Simulation summary

LDA on r2SCAN geometries run on BN (P63mc), (10-10) IDB* (remark: not checked against measurements) finished: planar fault energy = 877 mJ/m²
r2SCAN with spin–orbit coupling + Boltzmann transport with a constant mean free path run on Ir2LaGe2 (P4/nmm), r2SCAN structure (remark: not checked against measurements) finished: orbital contribution to the transverse MR ratio (3-axis avg., B·λ = 100 T·nm) = 1.0 %, orbital contribution to the transverse MR ratio (3-axis avg., B·λ = 1000 T·nm) = 31 %, three-axis-averaged longitudinal orbital magnetoresistance at Bλ = 100 T·nm = 0.22 %, three-axis-averaged longitudinal orbital magnetoresistance at Bλ = 1000 T·nm = 4.9 %
rev-vdW-DF2//r2SCAN+rVV10 run on SiH3(NMe2) adsorbed on a free sheet of graphene, coverage 0.77 per nm², intact (remark: not checked against measurements) finished: adsorption energy (negative if bound) = -0.45 eV
HSE06 ΔSCF on r2SCAN geometries run on amorphous InGaZnO4 (cooled at 3 K/ps), Zn atom (neighbours O at 1.87, 1.95, 2.02 and 2.13 Å; nearest metal Ga at 2.71 Å), defect-free, quenched sample 2 (remark: not checked against measurements; a learned potential made the glass) finished: ΔBE(Zn 2p) relative to the Zn mean in the defect-free film = 0.39 eV
r2SCAN+rVV10 run on (101) surface of α-cristobalite SiO2 with 4.9 Q³ silanols/nm², band of the bend of CH bonded to two C and Hf (the 6th highest in wavenumber of 6 such; 3 modes per cell) at the reacting site after the step O-H* + HfCp(NMe2)3 → O-Hf(C5H5)(NMe2)2* + HNMe2, 1.6 nm² cell (remark: not checked against measurements; the product may have lower forms) finished: infrared band strength per cell for out-of-plane polarisation = 43 km/mol
transition-state theory on r2SCAN+rVV10 run on hydrogenated amorphous silicon nitride (SiN:H) with 20% H (modelled as Si44N62H26), reaction Si-N + H2 → Si-H + H-N of one molecule with one Si-N bond, at one 1.71 Å bond picked as typical, with the attacked Si bonded to 4 N, and the leaving N to 3 Si at angles of 111° and 131° to the bond (remark: not checked against measurements; the glass is a bond-switching model; other bonds change too; may be several orders of magnitude too high; the highest of 2 saddles; the attacked bond doesn't fully break; no tunnelling or back reaction) finished: lg k at 25 °C (rate constant k in s⁻¹, reactant molecule already beside the bond) = -22.6, reaction rate per bond at 25 °C in equilibrium with a gas reservoir at 1 bar (log10 of the value in s⁻¹) = -36.6
vdW-DF2 run on Ru(EtCp)2 adsorbed on bare β-Mo2N(001), coverage 0.69 per nm², intact (remark: the same calculation in r2SCAN+rVV10 missed its lab check; partly dissociated, with a bond stretched by over 18%; the surface is metastable, as it has a lower form) finished: adsorption energy (negative if bound) = -0.78 eV
r2SCAN meta-GGA run on 4H-SiC, C interstitial (C_i), net spin 0 μB at charge +2 and 1 μB at charge +1 (remark: such barriers missed their lab check, and real ones can be far lower) finished: Marcus barrier for electron capture in charge state +2 = 1.19 eV, ΔEb for hole capture, q = +1 (classical, from potential energy curves along the configuration coordinate) = 0.02 eV, Marcus activation energy for hole capture by the defect in charge state +1 = 0.02 eV
HISS run on oxygen vacancy (V_O) in the vicinity of the Si4O5N2/Si(001) interface, 0.3 Å into the amorphous Si4O5N2 from interface 1, total charge 0, reaction: Si-Si + NH3 → Si-NH2 + H-Si (remark: one path at one site in one model; an end point may not be fully relaxed; more than one step, with one saddle converged; not checked against measurements) finished: ETS − E(site⁰) − E(NH3, gas) = 2.18 eV
LAK on r2SCAN geometries run on amorphous In-Ga-Zn-O (In:Ga:Zn = 1:4:1), O atom (neighbours Ga at 1.85 Å (which has 3 O), Ga at 1.85 Å (4 O), Ga at 1.92 Å (5 O); 2.95 Å from the defect) at an O vacancy (charge +1; the missing O was bonded to 1 In and 2 Ga; nearest metals Ga at 1.7 Å, Ga at 2.2 Å, In at 2.5 Å, Ga at 3.1 Å and Ga at 3.4 Å) (remark: not checked against measurements; a learned potential made the glass; this form is never the stable one in HSE06) finished: ¹⁷O Fermi contact term = -71.3 MHz, smallest-magnitude ¹⁷O A-tensor principal component = -59.5 MHz, principal ¹⁷O HFCC (middle in magnitude) = -59.7 MHz, largest-magnitude ¹⁷O A-tensor principal component = -94.5 MHz
DFT (PBEsol) run on Hf0.5Zr0.5O2 with the monoclinic P21/c structure, Er acceptors on 12.5% of the cation sublattice, O-site vacancies (3.12%) providing charge compensation, stress-free, one quasi-random Hf14Zr14Er4O62 cell (remark: not checked against measurements) finished: E − E_Pca2_1 = -30.1 meV per formula unit
r2SCAN+rVV10//rev-vdW-DF2 run on reaction Ru(chd)(CO)3* + O* → Ru(chd)(CO)2* + CO2* on Ru(0001) precovered with 5.0 O per nm², 1.59 nm² cell, chd: 1,3-cyclohexadiene (remark: the same calculation in rev-vdW-DF2 missed its lab check on clean surfaces' barriers; the barrier may be too low, as DFT didn't follow the whole path; DFT didn't follow the whole path) finished: activation barrier with respect to the separately adsorbed reactants = 1.83 eV
PW6B95-D3(BJ)//ωB97X-D3(BJ) run on the gas-phase insertion SiH4 + GeH2 → GeH3SiH3 finished: enthalpy change of the reaction at 298 K = -170.8 kJ/mol
r2SCAN+rVV10//rev-vdW-DF2 run on the reaction BH2OC(CH3)(CHC(CH3)(O))* → BHOC(CH3)(CHC(CH3)(O))* + H* on Cu(111) (remark: the same calculation in rev-vdW-DF2 missed its lab check) finished: activation energy from the adsorbed reactant = 0.58 eV, apparent activation barrier, referenced to the gas-phase reactant = -0.04 eV
PBEsol ΔSCF on r2SCAN+rVV10 geometries run on gaseous germanium tetrabromide (GeBr4), Ge atom (bonded to 4 Br), isolated molecule (remark: a 3p hole stands in for the 3d one) finished: germanium 3d5/2 ionisation energy referred to the vacuum level and calibrated against one measured line = 38.69 eV, ΔBE(Ge 3d5/2) vs. gas-phase GeH4 (reference Ge bonded to 4 H) = 1.84 eV
HSE06-D3(BJ)//r2SCAN+rVV10 run on amorphous Al2O3 surface bearing 7.2 OH groups per nm², reaction O-H* + Hf(NMe2)4 → O-Hf(NMe2)3* + HNMe2 (Hf(NMe2)4 = tetrakis(dimethylamido)hafnium) at a full inhibitor layer of bis(dimethylamino)dimethylsilane (bound by SiMe2(NMe2)2 + H* → SiC4H12N* + C2H7N; 1.8 per nm²), 1.11 nm² cell (remark: not checked against measurements; one patch of a glass that a learned potential made; the slab has a lower form; the top may be a constrained point on the way into the layer) finished: transition-state level, with the zero of energy at the separated reactants = -0.25 eV, activation energy Ea referenced to the adsorbed state = 0.43 eV